fluorite CdF2 in Fm-3m, at 12 GPa
functional: rSCAN
hole eff. mass (directional harmonic avg.): 2.777 mₑ

LiMg6InO8 in P4/mmm, No. 123, +1.5% biaxial strain in the (110) plane, other dimensions held
functional: PBE
remark: doubtful
hole eff. mass (directional harmonic avg.): 1.488 mₑ